YAM (yttrium aluminum monoclinic) by r2SCAN shifted to the HSE06 gap => direct absorption edge (α = 1 μm⁻¹) 6.17 eV, calculated absorption onset relative to the band gap 0.13 eV, direct absorption edge (α = 10 μm⁻¹) 6.86 eV, direct contribution to the absorption coefficient at 589 nm 0.00 per μm, ideal solar cell efficiency η (thickness L = 0.5 μm, direct absorption) 0.0 %
Ba2Pd6AuP (C2/m) by DFT-r2SCAN => ħω_p 2.27 eV, √⟨v_F²⟩ 3.89 ×10⁵ m/s, product of resistivity and mean free path 40.2 ×10⁻¹⁶ Ω m², plasma frequency along the direction where it is lowest 1.57 eV, Drude plasma energy (maximum over directions) 2.58 eV, ρλ along the most favorable axis 31.3 ×10⁻¹⁶ Ω m²
Pt7ZnGe2Bi2 (I4/mmm) by DFT-r2SCAN => Pt–Ge nearest-neighbor distance 2.42 Å, Pt–Zn nearest-neighbor distance 2.78 Å, Pt–Bi nearest-neighbor distance 2.82 Å
Pd3Pt2Ag3 (Immm) by DFT-r2SCAN => Pd–Ag nearest-neighbor distance 2.79 Å, shortest Pt–Pt distance 2.79 Å
Sc4GeC2Sb (P-6m2) by DFT-r2SCAN => average volume per atom 17.3 Å³ per atom
Cs2PbTa6Cl18 (R-3) by DFT-r2SCAN => ab-plane hole mass 16 m_0, hole mass parallel to the c-axis 5.2 m_0
K4UO5 (P-1) by DFT-r2SCAN => 3p-projected electron count per K site in the occupied bands 6.0, potassium 3p band centre (filled states only, valence band top at zero) -12.29 eV, 6d-projected electron count per U site in the occupied bands 1.7, uranium 6d band centre (filled states only, valence band top at zero) -2.53 eV, 5f-projected electron count per U site in the occupied bands 2.4, uranium 5f band centre (filled states only, valence band top at zero) -1.43 eV
La2Rh8As (Amm2) by DFT-r2SCAN => L* 82, a* 2, CIELAB b* 4, CIELAB chroma C* 4
Tb2CoGe2 (C2/m) by DFT-r2SCAN => Tb 5d contribution to N(EF) in states per eV per Tb atom 0.46, Co 3d contribution to N(EF) in states per eV per Co atom 0.87, Ge 4s contribution to N(EF) in states per eV per Ge atom 0.014, Ge 4p contribution to N(EF) in states per eV per Ge atom 0.21
Y2Co3 (Immm) by DFT-r2SCAN => 4d-projected electron count per Y site in the occupied bands 2.3, mean energy of the filled yttrium 4d states measured from the Fermi level -2.10 eV, 3d-projected electron count per Co site in the occupied bands 7.8, mean energy of the filled cobalt 3d states measured from the Fermi level -2.35 eV
Ti4SnC2Bi (P-6m2) by DFT-r2SCAN => ε2 at 3 eV excluding the intraband (Drude) term 14, ε2 at 5 eV excluding the intraband (Drude) term 14
PdV2Se4S2 (C2/m) by r2SCAN+rVV10 => stiffness coefficient c46 -1.5 GPa
Y3Ru2Pt (P4/mmm) by DFT-r2SCAN => Y 4d contribution to N(EF) in states per eV per Y atom 0.32, Ru 4d contribution to N(EF) in states per eV per Ru atom 0.30, Pt 5d contribution to N(EF) in states per eV per Pt atom 0.088
Sr4Cu2O7 (P21/c) by DFT-r2SCAN => stiffness coefficient c46 -6.0 GPa
Sc4Co3Ga (P4/mmm) by DFT-r2SCAN => interband ε2 averaged over 800–2500 nm 18
Ti6RhTe2 (P-62m) by DFT-r2SCAN => Ti–Rh nearest-neighbor distance 2.51 Å, Ti–Te nearest-neighbor distance 2.79 Å